DFT results

With r2SCAN, we obtain for Co4Sn5 in P-4c2 a volume of 17.9 Å³/atom.

With r2SCAN+rVV10, we obtain for AlSi2Bi in P1 a volume of 23.4 Å³/atom.

Calculations on PtTiSF6 in Pmmn with r2SCAN+U+rVV10 yield a volume of 15.1 Å³/atom.

With r2SCAN, we obtain for AlYB4 in Cmmm a volume of 10.2 Å³/atom.

Calculations on In6Nb3Si in C2/m with r2SCAN yield a volume of 22.8 Å³/atom.

With r2SCAN, we obtain for EuPtTiTe5 in C2/m a volume of 31.5 Å³/atom.

Calculations on Cr4YPrSi4 in P4/mmm with r2SCAN yield a volume of 17.6 Å³/atom.

Calculations on NiZnLa2S5 in Cmc2_1 with r2SCAN+rVV10 yield a volume of 20.5 Å³/atom.

With r2SCAN+U, we obtain for Mn2PbF6 in Pmn2_1 a volume of 15.6 Å³/atom.

Calculations on MnGeSi2N5 in P-1 with r2SCAN yield a volume of 11.2 Å³/atom.

Calculations on Ta3N2 in P63/mcm with r2SCAN yield a volume of 12.3 Å³/atom.

Calculations on TiTl4O4 in P4/mbm with r2SCAN yield a volume of 24.0 Å³/atom.